| Compound | Symmetry | Case | Functional | γ_surf [J/m²] |
|---|---|---|---|---|
| tetragonal ordered Hf0.5Ti0.5O2 (001) | P-421m | thickness t = 12.3 Å | PBEsol | 1.8 |